Calculated properties

M-phase (P21/c) ZrO2 (-111) film with 6 layers of metal ions and vacuum on both sides, 2 H2O per face per 44 Å² cell, 2 La_Zr and 1 O vacancy, surface-layer dopants
functional: LDA on r2SCAN+rVV10 geometries
remark: the same calculation in r2SCAN+rVV10 missed its lab check; includes a lasting rearrangement of the host
segregation energy, E(La at site) − E(La at slab centre): -1.028 eV per La